At the OFR2 level, TaFe2Al (P4/mmm) shows a calculated highest occupied to lowest unoccupied eigenvalue gap of 0.000 eV.

At the SOGGA11-X level, a P_O center (site 2 of 2) in C4F2O2Tl (P-1) (12.5% P) shows a calculated highest occupied to lowest unoccupied eigenvalue gap of 2.522 eV, a total spin moment ms of the cell of 1 μ_B and a highest spin moment of any atom of 0.334 μ_B.

According to HISS, a Ge_In center in InRu2Ta (P4/mmm) (1 in 8) (remark: doubtful: the moment doesn't fit the electron count, so bands are partly filled on this k-mesh) has a calculated highest occupied to lowest unoccupied eigenvalue gap of 0.000 eV, a total spin moment ms of the cell of 1.5 μ_B and a highest spin moment of any atom of 0.172 μ_B.

At the r²SCAN level, a C_N center (6-fold site) in Ca3N3Nb (Cmcm) (1 in 12) shows a calculated highest occupied to lowest unoccupied eigenvalue gap of 0.000 eV.

According to DD-RSH-CAM, a neutral V_In center (next to 1 In and 3 Te) in ordered In0.5Ga0.5S0.5Te0.5 (Pm) (32-atom cell) has a calculated highest occupied to lowest unoccupied eigenvalue gap of 0.000 eV and a highest spin moment of any atom of 0.162 μ_B.

At the LDA level, a neutral V_Ge center in GeSiSn (I-4m2) (30-atom cell) shows a calculated highest occupied to lowest unoccupied eigenvalue gap of 0.000 eV.

According to r²SCAN, a neutral As vacancy (site 3 of 4) in In2GaAs2Sb (Pmm2) (24-atom cell) has a calculated highest occupied to lowest unoccupied eigenvalue gap of 0.000 eV.

At the PBEsol+D3(BJ) level, a neutral Ga vacancy (site 2 of 6) in InGa6AsSb6 (Cm) (42-atom cell) shows a calculated highest occupied to lowest unoccupied eigenvalue gap of 0.000 eV.

At the PBEsol level, a neutral V_Sr center in O6PbSrTi2 (C2/m) (40-atom cell) shows a calculated highest occupied to lowest unoccupied eigenvalue gap of 1.033 eV.

At the HSE06 level, a Hg_In center (site 3 of 4) in AlGa2In4P7 (R3m) (1 in 12) shows a calculated highest occupied to lowest unoccupied eigenvalue gap of 0.000 eV.

At the r²SCAN level, a Zn_Ga center (site 6 of 6) in As3Ga6NP2 (Pm) (1 in 12) shows a calculated highest occupied to lowest unoccupied eigenvalue gap of 0.000 eV.

At the PBEsol level, a N_O center (3-fold site) in antarcticite (CaCl2H12O6) (1 in 12) shows a calculated highest occupied to lowest unoccupied eigenvalue gap of 1.795 eV.

According to r²SCAN, Zn substituting for Hg in stannite Cu2HgGeTe4 (I-42m) (1 in 4) has a calculated highest occupied to lowest unoccupied eigenvalue gap of 0.000 eV.

At the HSE06 level, a neutral V_As center (next to 4 In) in ordered In0.75Al0.25P0.5As0.5 (P3m1) (32-atom cell) shows a calculated highest occupied to lowest unoccupied eigenvalue gap of 0.000 eV.

According to r²SCAN+D3(BJ), an Ag_Ru center in Al2Ru (I4/mmm) (1 in 16) has a calculated highest occupied to lowest unoccupied eigenvalue gap of 0.000 eV.

According to r²SCANh, ordered InAs0.625Sb0.375 (Pm) has a calculated highest occupied to lowest unoccupied eigenvalue gap of 0.000 eV.

At the PBEsol level, a Cr_Cd center in wurtz-stannite Ag2CdS4Si (1 in 4) shows a calculated highest occupied to lowest unoccupied eigenvalue gap of 0.242 eV.

According to r²SCANh, a Te_I center in BrINbSe2 (P-1) (1 in 6) has a calculated highest occupied to lowest unoccupied eigenvalue gap of 0.946 eV, a total spin moment ms of the cell of 1 μ_B and a highest spin moment of any atom of 0.482 μ_B.

According to LDA, a neutral As_i center in As8Ga9N (P31m) (36-atom cell) has a calculated highest occupied to lowest unoccupied eigenvalue gap of 0.000 eV.

According to PBEsol, Ba2Cu2HfS5 (C2/m) has a calculated highest occupied to lowest unoccupied eigenvalue gap of 0.100 eV.

At the PBEsol level, a H_O center (site 1 of 3) in K2O5S2 (P2_1/m) (1 in 20) shows a calculated highest occupied to lowest unoccupied eigenvalue gap of 0.886 eV.

At the HSE06 level, Lu substituting for Sr (site 1 of 2) in Sr6S5Se (C2/m) (1 in 24) shows a calculated highest occupied to lowest unoccupied eigenvalue gap of 0.000 eV.

According to LDA, a Ti_Mg center in trirutile Bi2MgO6 (1 in 4) has a calculated highest occupied to lowest unoccupied eigenvalue gap of 0.000 eV.

At the TM level, a N_O center (site 1 of 2) in BBaNaO3 (C2/m) (1 in 24) shows a calculated highest occupied to lowest unoccupied eigenvalue gap of 1.610 eV.